Calculated properties

crystal & symmetry & theory & lowest zone-center optical phonon frequency (negative if imaginary) [cm-1] & electron-phonon coupling constant λ & mean free path of electrons at room temperature [nm] \\
\hline
Ti3InB4 & Pmmm & DFT (PBEsol) & 137.1 & 0.289 & 7.270 \\